Computed values

According to BEEF-vdW against the same structure, HfAuAl (F-43m) (compare: structure) has an energy above the lower-energy structure in the trial report (BEEF-vdW) of 93 meV atom⁻¹.
At the BEEF-vdW against the same structure level, lutetium trifluoride (R-3c) (compare: structure) shows an energy above the lower-energy structure in the trial report (BEEF-vdW) of -20 meV atom⁻¹.
According to BEEF-vdW against the same structure, LiCaBi (P-62m) (compare: structure) has an energy above the lower-energy structure in the trial report (BEEF-vdW) of 5 meV atom⁻¹.
At the BEEF-vdW against the same structure level, beryllium aluminum oxide (P6$_3$mc) (compare: structure) shows an energy above the lower-energy structure in the trial report (BEEF-vdW) of 30 meV atom⁻¹.